Q: What does HSE06 give for indium incorporated on the aluminum site (In(Al)) in melt-quenched amorphous Al2SiO5 (remark: this method missed its lab check; a learned potential made the glass; HSE06 spreads holes too much in silica)?
A: The 1σ site-to-site variation in the vertical trap level above E_V, charge state change -1 to 0 is 0.58 eV and the 1σ site-to-site variation in the vertical trap level above E_V, charge state change -2 to -1 is 0.56 eV.

Q: What does HSE06 give for hydrogen incorporated on the oxygen site (H(O)) in melt-quenched amorphous Sc2O3 (remark: this method missed its lab check; a learned potential made the glass; only 2 of 6 sites gave a value)?
A: The 1σ site-to-site variation in the vertical trap level above E_V, charge state change 0 to -1 is 0.21 eV.